According to DFT-PBEsol, the (110) facet of cubic TiMo3 [Fm-3m, #225] (8.8 Å slab) has a surface energy of 2.83 J/m2.